With HSE06 on r2SCAN geometries, we obtain for an In atom (bonded to 6 O; 3.24 Å from the defect) at interstitial H (charge -1; as a hydroxyl; nearest metals Zn at 2.4 Å, Zn at 2.5 Å, Zn at 2.7 Å, In at 3.2 Å and Ga at 3.3 Å) in amorphous InGaZnO4 of low density (5.53 g/cm³) (remark: such values missed their lab check, which had only other elements; a learned potential made the glass; it may ionize in a larger cell; metals trap two of the electrons, and in HSE06 such forms are almost never as stable as charge +1; includes a lasting rearrangement of the glass) a quadrupole coupling C_Q of ¹¹⁵In of -153 MHz. With r2SCAN, we obtain for an In atom (bonded to 5 O; 3.77 Å from the defect) at an O vacancy holding two H (charge 0; as two H on metals; the missing O was bonded to 3 In; nearest metals In at 1.9 Å, In at 2.2 Å, In at 2.3 Å, Zn at 2.9 Å and Zn at 3.2 Å) in In-Ga-Zn oxide (amorphous, 4:2:3 metal atomic ratio) (remark: such values missed their lab check, which had only other elements; a learned potential made the glass) a quadrupole coupling C_Q of ¹¹⁵In of -228 MHz and a field-gradient asymmetry η of 0.30. Calculations on an In atom (with a share of the trapped electrons; neighbours O at 2.12, 2.20, 2.27, 2.31 and 2.48 Å; nearest metal In at 2.91 Å; 4.33 Å from the defect) at interstitial H (charge -1; as a hydroxyl; nearest metals Zn at 2.1 Å, Zn at 2.3 Å, Ga at 2.3 Å, In at 2.7 Å and In at 3.0 Å) in In-Ga-Zn oxide (amorphous, 2:1:1 metal atomic ratio) with r2SCAN (remark: such values missed their lab check, which had only other elements; a learned potential made the glass; it may ionize in a larger cell; metals trap two of the electrons, and in HSE06 such forms are almost never as stable as charge +1) yield a quadrupole coupling C_Q of ¹¹⁵In of -193 MHz and a field-gradient asymmetry η of 0.34. With HSE06 on r2SCAN geometries, we obtain for an In atom (bonded to 5 O; 2.48 Å from the defect) at interstitial H (charge -1; as a hydroxyl; nearest metals Zn at 2.4 Å, Ga at 2.5 Å, In at 2.5 Å, In at 3.0 Å and Ga at 3.2 Å) in amorphous In-Ga-Zn oxide (In:Ga:Zn = 2:2:1) (remark: such values missed their lab check, which had only other elements; a learned potential made the glass; it may ionize in a larger cell; metals trap two of the electrons, and in HSE06 such forms are almost never as stable as charge +1) a quadrupole coupling C_Q of ¹¹⁵In of -172 MHz. With LAK on r2SCAN geometries, we obtain for an In atom (bonded to 6 O; to 5 O without the defect; 2.59 Å from the defect) at interstitial H (charge +1; as a hydroxyl; nearest metals In at 2.6 Å, In at 2.6 Å, In at 2.7 Å, In at 2.8 Å and In at 2.8 Å) in indium zinc oxide (amorphous, 1 In per 1 Zn) (remark: such values missed their lab check, which had only other elements; a learned potential made the glass; includes a lasting rearrangement of the glass) a quadrupole coupling C_Q of ¹¹⁵In of -210 MHz. Calculations on an In atom (bonded to 5 O; 3.87 Å from the defect) at an O vacancy (charge +2; the missing O was bonded to 2 In and 2 Zn; nearest metals In at 2.0 Å, Zn at 2.3 Å, Zn at 2.3 Å, In at 3.0 Å and Zn at 3.4 Å) in In-Ga-Zn oxide (amorphous, 3:1:1 metal atomic ratio) with HSE06 on r2SCAN geometries (remark: such values missed their lab check, which had only other elements; a learned potential made the glass; includes a lasting rearrangement of the glass) yield a quadrupole coupling C_Q of ¹¹⁵In of -268 MHz. With LAK on r2SCAN geometries, we obtain for an In atom (bonded to 6 O at 2.10 to 2.36 Å) in In2O3 in the amorphous state (quenched structure 2, no defects) (remark: such values missed their lab check, which had only other elements; a learned potential made the glass) a quadrupole coupling C_Q of ¹¹⁵In of -156 MHz. Calculations on an In atom (bonded to 6 O at 2.10 to 2.29 Å) in amorphous In-Ga-Zn oxide (In:Ga:Zn = 5:1:6) (defect-free, quenched sample 4) with r2SCAN (remark: such values missed their lab check, which had only other elements; a learned potential made the glass) yield a quadrupole coupling C_Q of ¹¹⁵In of 137 MHz and a field-gradient asymmetry η of 0.41. Calculations on an In atom (bonded to 6 O; 3.95 Å from the defect) at an O vacancy (charge 0; the missing O was bonded to 3 In and 1 Zn; nearest metals Zn at 1.6 Å, In at 2.0 Å, In at 2.2 Å, In at 2.4 Å and In at 3.6 Å) in In-Ga-Zn oxide (amorphous, 5:1:3 metal atomic ratio) with LAK on r2SCAN geometries (remark: such values missed their lab check, which had only other elements; a learned potential made the glass; it may ionize in a larger cell) yield a quadrupole coupling C_Q of ¹¹⁵In of 198 MHz. With LAK on r2SCAN geometries, we obtain for an In atom (bonded to 5 O; to 6 O without the defect; 2.28 Å from the defect) at an O vacancy (charge +2; the missing O was bonded to 3 In; nearest metals In at 2.3 Å, In at 2.3 Å, In at 2.5 Å, In at 3.1 Å and In at 3.2 Å) in In-Ga-Zn oxide (amorphous, 10:1:1 metal atomic ratio) (remark: such values missed their lab check, which had only other elements; a learned potential made the glass) a quadrupole coupling C_Q of ¹¹⁵In of 357 MHz. Calculations on an In atom (bonded to 5 O; 3.71 Å from the defect) at an O vacancy (charge +2; the missing O was bonded to 3 In and 1 Zn; nearest metals In at 2.3 Å, In at 2.4 Å, In at 2.4 Å, Zn at 2.7 Å and Ga at 3.6 Å) in In-Ga-Zn oxide (amorphous, 4:1:1 metal atomic ratio) with r2SCAN (remark: such values missed their lab check, which had only other elements; a learned potential made the glass; includes a lasting rearrangement of the glass) yield a quadrupole coupling C_Q of ¹¹⁵In of 202 MHz and a field-gradient asymmetry η of 0.89. With HSE06 on r2SCAN geometries, we obtain for an In atom (bonded to 6 O; 3.54 Å from the defect) at an O vacancy holding one H (charge -1; as H on metal; the missing O was bonded to 3 In and 1 Ga; nearest metals In at 2.0 Å, Ga at 2.1 Å, In at 2.2 Å, In at 2.4 Å and Ga at 3.2 Å) in amorphous In-Ga oxide (In:Ga = 1:1) (remark: such values missed their lab check, which had only other elements; a learned potential made the glass; it may ionize in a larger cell; metals trap two of the electrons, and in HSE06 such forms are almost never as stable as charge +1) a quadrupole coupling C_Q of ¹¹⁵In of 183 MHz.